Calculated properties

- triclinic ordered Sc₀.₅Ga₀.₅N in P1, #1: PET-OMAD-S (machine-learned potential) V/N 13 Å³/atom
- Mg2TeS in Pm: PBEsol calculated energy gap 2.0 eV
- LiZnPO4 in I-4: RPA@r2SCAN formation enthalpy -2.3 eV/atom
- trigonal Cd₆TeSe₅ in P31m, #157: r2SCAN formation enthalpy -0.7 eV/atom